Simulation summary

[r2SCAN meta-GGA] nitrogen on the oxygen site near the interface of a-HfO₂ on a-SiO₂, 1.3 Å into the amorphous HfO2 from interface 1, at a site bonded to 3 Hf (remark: one site in one model; a metastable level in HSE06; the same calculation in HSE06 missed its lab check): ε(0/-1) − E_VBM, a-HfO₂ = 1.21 eV